DFT results

According to DFT (r2SCAN), Sc6O (space group P-31m) has a shear modulus of elasticity of 45 GPa and a tensile modulus of 112 GPa.